Calculated properties

compound & symmetry & case & functional & defect formation energy [eV] \\
\hline
In$_7$As$_5$Sb$_2$ & Cm & neutral F$_{i}$, 42-atom supercell, referenced to the pure elements & PBEsol & -2.39 \\